Computed values

MgNb$_3$Co$_8$ (P3m1); r2SCAN meta-GGA (remark: metallic, and in good metals electrons carry most of the heat); Pugh's ratio B/G: 4.37; longitudinal sound velocity v$_L$: 5.39 km s⁻¹; transverse wave speed c$_T$: 2.26 km s⁻¹; average speed of sound: 2.55 km s⁻¹; Debye temperature T$_D$: 323 K; lower limit of lattice thermal conductivity: 1.0 W m-1 K-1
MgRuGa (Amm2); r2SCAN meta-GGA (remark: metallic, and in good metals electrons carry most of the heat); Pugh's ratio B/G: 1.87; longitudinal sound velocity v$_L$: 5.60 km s⁻¹; transverse wave speed c$_T$: 3.13 km s⁻¹; average speed of sound: 3.49 km s⁻¹; Debye temperature T$_D$: 423 K; lower limit of lattice thermal conductivity: 1.1 W m-1 K-1
Y9Al3O2 (P-3m1); r2SCAN meta-GGA (remark: metallic, and in good metals electrons carry most of the heat); Pugh's ratio B/G: 1.70; longitudinal sound velocity v$_L$: 5.27 km s⁻¹; transverse wave speed c$_T$: 3.03 km s⁻¹; average speed of sound: 3.36 km s⁻¹; Debye temperature T$_D$: 351 K; lower limit of lattice thermal conductivity: 0.77 W m-1 K-1
SiSe (C2); r2SCAN+rVV10; Pugh's ratio B/G: 2.39; longitudinal sound velocity v$_L$: 3.38 km s⁻¹; transverse wave speed c$_T$: 1.75 km s⁻¹; average speed of sound: 1.96 km s⁻¹; Debye temperature T$_D$: 196 K; lower limit of lattice thermal conductivity: 0.43 W m-1 K-1
TiCrRuGa (F$\bar{4}$3m); r2SCAN meta-GGA (remark: metallic, and in good metals electrons carry most of the heat); Pugh's ratio B/G: 1.79; longitudinal sound velocity v$_L$: 6.30 km s⁻¹; transverse wave speed c$_T$: 3.57 km s⁻¹; average speed of sound: 3.97 km s⁻¹; Debye temperature T$_D$: 489 K; lower limit of lattice thermal conductivity: 1.3 W m-1 K-1
In$_2$BiSb (I$\bar{4}$2d); r2SCAN+rVV10; Pugh's ratio B/G: 2.15; longitudinal sound velocity v$_L$: 3.25 km s⁻¹; transverse wave speed c$_T$: 1.74 km s⁻¹; average speed of sound: 1.94 km s⁻¹; Debye temperature T$_D$: 175 K; lower limit of lattice thermal conductivity: 0.34 W m-1 K-1
TlScSe$_2$ (R$\bar{3}$m); r2SCAN+rVV10; Pugh's ratio B/G: 1.70; longitudinal sound velocity v$_L$: 3.71 km s⁻¹; transverse wave speed c$_T$: 2.13 km s⁻¹; average speed of sound: 2.36 km s⁻¹; Debye temperature T$_D$: 239 K; lower limit of lattice thermal conductivity: 0.51 W m-1 K-1
TiSnO$_4$ (Cm); r2SCAN meta-GGA; Pugh's ratio B/G: 2.00; longitudinal sound velocity v$_L$: 7.65 km s⁻¹; transverse wave speed c$_T$: 4.19 km s⁻¹; average speed of sound: 4.68 km s⁻¹; Debye temperature T$_D$: 620 K; lower limit of lattice thermal conductivity: 1.8 W m-1 K-1
Ba2PdAu6Si (R-3m); r2SCAN meta-GGA (remark: metallic, and in good metals electrons carry most of the heat); Pugh's ratio B/G: 3.88; longitudinal sound velocity v$_L$: 3.11 km s⁻¹; transverse wave speed c$_T$: 1.36 km s⁻¹; average speed of sound: 1.54 km s⁻¹; Debye temperature T$_D$: 159 K; lower limit of lattice thermal conductivity: 0.39 W m-1 K-1
ZnBeS$_2$ (Pmc2$_1$); r2SCAN meta-GGA; Pugh's ratio B/G: 1.79; longitudinal sound velocity v$_L$: 6.66 km s⁻¹; transverse wave speed c$_T$: 3.77 km s⁻¹; average speed of sound: 4.19 km s⁻¹; Debye temperature T$_D$: 486 K; lower limit of lattice thermal conductivity: 1.2 W m-1 K-1
Ba$_3$Pt$_2$Zn$_2$ (Immm); r2SCAN meta-GGA (remark: metallic, and in good metals electrons carry most of the heat); Pugh's ratio B/G: 2.64; longitudinal sound velocity v$_L$: 2.77 km s⁻¹; transverse wave speed c$_T$: 1.39 km s⁻¹; average speed of sound: 1.56 km s⁻¹; Debye temperature T$_D$: 151 K; lower limit of lattice thermal conductivity: 0.33 W m-1 K-1
Li$_2$SeO$_3$ (P$\bar{1}$); r2SCAN+rVV10; Pugh's ratio B/G: 1.38; longitudinal sound velocity v$_L$: 4.35 km s⁻¹; transverse wave speed c$_T$: 2.64 km s⁻¹; average speed of sound: 2.92 km s⁻¹; Debye temperature T$_D$: 380 K; lower limit of lattice thermal conductivity: 1.0 W m-1 K-1
BaIr$_2$GeAs (I4mm); r2SCAN meta-GGA (remark: metallic, and in good metals electrons carry most of the heat); Pugh's ratio B/G: 1.87; longitudinal sound velocity v$_L$: 3.84 km s⁻¹; transverse wave speed c$_T$: 2.15 km s⁻¹; average speed of sound: 2.39 km s⁻¹; Debye temperature T$_D$: 255 K; lower limit of lattice thermal conductivity: 0.58 W m-1 K-1
Ba$_3$LaScS$_6$ (R$\bar{3}$c); r2SCAN+rVV10; Pugh's ratio B/G: 1.65; longitudinal sound velocity v$_L$: 4.73 km s⁻¹; transverse wave speed c$_T$: 2.74 km s⁻¹; average speed of sound: 3.04 km s⁻¹; Debye temperature T$_D$: 301 K; lower limit of lattice thermal conductivity: 0.63 W m-1 K-1
C12H9EuN2O8 (Cc); r2SCAN+rVV10; Pugh's ratio B/G: 2.37; longitudinal sound velocity v$_L$: 4.03 km s⁻¹; transverse wave speed c$_T$: 2.09 km s⁻¹; average speed of sound: 2.34 km s⁻¹; Debye temperature T$_D$: 321 K; lower limit of lattice thermal conductivity: 0.97 W m-1 K-1
Sc$_6$AsN$_2$S$_3$ (C2/m); r2SCAN meta-GGA (remark: metallic, and in good metals electrons carry most of the heat); Pugh's ratio B/G: 1.40; longitudinal sound velocity v$_L$: 7.52 km s⁻¹; transverse wave speed c$_T$: 4.54 km s⁻¹; average speed of sound: 5.02 km s⁻¹; Debye temperature T$_D$: 593 K; lower limit of lattice thermal conductivity: 1.5 W m-1 K-1
Ag6RuF12 (R-3); r2SCAN meta-GGA; Pugh's ratio B/G: 5.82; longitudinal sound velocity v$_L$: 3.28 km s⁻¹; transverse wave speed c$_T$: 1.23 km s⁻¹; average speed of sound: 1.39 km s⁻¹; Debye temperature T$_D$: 168 K; lower limit of lattice thermal conductivity: 0.52 W m-1 K-1
Nb$_2$NiGe (P2$_1$/m); r2SCAN meta-GGA (remark: metallic, and in good metals electrons carry most of the heat); Pugh's ratio B/G: 2.26; longitudinal sound velocity v$_L$: 6.04 km s⁻¹; transverse wave speed c$_T$: 3.18 km s⁻¹; average speed of sound: 3.56 km s⁻¹; Debye temperature T$_D$: 425 K; lower limit of lattice thermal conductivity: 1.1 W m-1 K-1
Li$_4$UO$_5$ (I4/m); r2SCAN meta-GGA; Pugh's ratio B/G: 1.58; longitudinal sound velocity v$_L$: 5.29 km s⁻¹; transverse wave speed c$_T$: 3.10 km s⁻¹; average speed of sound: 3.43 km s⁻¹; Debye temperature T$_D$: 476 K; lower limit of lattice thermal conductivity: 1.4 W m-1 K-1
LaSnOS$_2$ (P4/nmm); r2SCAN meta-GGA (remark: metallic, and in good metals electrons carry most of the heat); Pugh's ratio B/G: 2.08; longitudinal sound velocity v$_L$: 4.39 km s⁻¹; transverse wave speed c$_T$: 2.38 km s⁻¹; average speed of sound: 2.65 km s⁻¹; Debye temperature T$_D$: 284 K; lower limit of lattice thermal conductivity: 0.66 W m-1 K-1
NaCaMn$_3$Si$_5$O$_{14}$(OH) (P$\bar{1}$); r2SCAN+U; Pugh's ratio B/G: 1.99; longitudinal sound velocity v$_L$: 7.10 km s⁻¹; transverse wave speed c$_T$: 3.90 km s⁻¹; average speed of sound: 4.34 km s⁻¹; Debye temperature T$_D$: 578 K; lower limit of lattice thermal conductivity: 1.7 W m-1 K-1
MoPd4Pt4 (I4/mmm); r2SCAN meta-GGA (remark: metallic, and in good metals electrons carry most of the heat); Pugh's ratio B/G: 2.97; longitudinal sound velocity v$_L$: 4.69 km s⁻¹; transverse wave speed c$_T$: 2.26 km s⁻¹; average speed of sound: 2.54 km s⁻¹; Debye temperature T$_D$: 307 K; lower limit of lattice thermal conductivity: 0.84 W m-1 K-1
CaPtSn (Pnma); r2SCAN meta-GGA (remark: metallic, and in good metals electrons carry most of the heat); Pugh's ratio B/G: 2.84; longitudinal sound velocity v$_L$: 3.86 km s⁻¹; transverse wave speed c$_T$: 1.89 km s⁻¹; average speed of sound: 2.12 km s⁻¹; Debye temperature T$_D$: 224 K; lower limit of lattice thermal conductivity: 0.53 W m-1 K-1
La$_2$MgBi (P4/mmm); r2SCAN+rVV10 (remark: metallic, and in good metals electrons carry most of the heat); Pugh's ratio B/G: 1.54; longitudinal sound velocity v$_L$: 3.57 km s⁻¹; transverse wave speed c$_T$: 2.10 km s⁻¹; average speed of sound: 2.33 km s⁻¹; Debye temperature T$_D$: 220 K; lower limit of lattice thermal conductivity: 0.43 W m-1 K-1
Pb$_2$Zr$_3$S$_8$ (C2/m); r2SCAN+rVV10; Pugh's ratio B/G: 3.06; longitudinal sound velocity v$_L$: 4.14 km s⁻¹; transverse wave speed c$_T$: 1.98 km s⁻¹; average speed of sound: 2.22 km s⁻¹; Debye temperature T$_D$: 226 K; lower limit of lattice thermal conductivity: 0.52 W m-1 K-1
Sr$_2$CaAg (Pnma); r2SCAN meta-GGA (remark: metallic, and in good metals electrons carry most of the heat); Pugh's ratio B/G: 2.21; longitudinal sound velocity v$_L$: 3.04 km s⁻¹; transverse wave speed c$_T$: 1.62 km s⁻¹; average speed of sound: 1.81 km s⁻¹; Debye temperature T$_D$: 157 K; lower limit of lattice thermal conductivity: 0.30 W m-1 K-1
YRh$_4$In$_3$ (P4/mmm); r2SCAN meta-GGA (remark: metallic, and in good metals electrons carry most of the heat); Pugh's ratio B/G: 2.57; longitudinal sound velocity v$_L$: 4.79 km s⁻¹; transverse wave speed c$_T$: 2.42 km s⁻¹; average speed of sound: 2.72 km s⁻¹; Debye temperature T$_D$: 314 K; lower limit of lattice thermal conductivity: 0.81 W m-1 K-1
CrHfSe$_4$ (P2/m); r2SCAN+rVV10 (remark: metallic, and in good metals electrons carry most of the heat); Pugh's ratio B/G: 1.98; longitudinal sound velocity v$_L$: 3.19 km s⁻¹; transverse wave speed c$_T$: 1.75 km s⁻¹; average speed of sound: 1.95 km s⁻¹; Debye temperature T$_D$: 205 K; lower limit of lattice thermal conductivity: 0.47 W m-1 K-1
MnAu$_2$Zn$_8$ (Immm); r2SCAN meta-GGA (remark: metallic, and in good metals electrons carry most of the heat); Pugh's ratio B/G: 4.24; longitudinal sound velocity v$_L$: 3.69 km s⁻¹; transverse wave speed c$_T$: 1.56 km s⁻¹; average speed of sound: 1.77 km s⁻¹; Debye temperature T$_D$: 213 K; lower limit of lattice thermal conductivity: 0.62 W m-1 K-1
BaSrCuGe2Si (Fmmm); r2SCAN meta-GGA (remark: metallic, and in good metals electrons carry most of the heat); Pugh's ratio B/G: 1.31; longitudinal sound velocity v$_L$: 4.76 km s⁻¹; transverse wave speed c$_T$: 2.93 km s⁻¹; average speed of sound: 3.23 km s⁻¹; Debye temperature T$_D$: 330 K; lower limit of lattice thermal conductivity: 0.69 W m-1 K-1
BaFeGe$_2$ (C2/m); r2SCAN meta-GGA (remark: metallic, and in good metals electrons carry most of the heat); Pugh's ratio B/G: 1.88; longitudinal sound velocity v$_L$: 4.03 km s⁻¹; transverse wave speed c$_T$: 2.25 km s⁻¹; average speed of sound: 2.50 km s⁻¹; Debye temperature T$_D$: 261 K; lower limit of lattice thermal conductivity: 0.58 W m-1 K-1
Sc$_7$Ge$_2$Te$_2$ (Imm2); r2SCAN meta-GGA (remark: metallic, and in good metals electrons carry most of the heat); Pugh's ratio B/G: 1.79; longitudinal sound velocity v$_L$: 5.30 km s⁻¹; transverse wave speed c$_T$: 3.00 km s⁻¹; average speed of sound: 3.34 km s⁻¹; Debye temperature T$_D$: 352 K; lower limit of lattice thermal conductivity: 0.79 W m-1 K-1